DFT results

MoReO5 in Amm2 by r2SCAN -> calculated E_g 0.00 eV
LaBr3(ClO2)2 in P2/m by HSE06 -> calculated E_g 1.42 eV
CaLu₃Pd₄ in Im3̄m by r2SCAN -> calculated E_g 0.00 eV
ICl in Aem2 by r²SCAN+D4 -> calculated E_g 1.71 eV
CsBrF4 in Immm by DD-r²SCANH with spin-orbit coupling -> calculated E_g 7.55 eV
CsCa₂V₃O₁₀ in P4/mmm by HSE06 -> calculated E_g 1.26 eV
CaPbO2 in C2/c by r2SCAN -> calculated E_g 1.57 eV
YHTe in P-6m2 by HSE06 -> calculated E_g 2.23 eV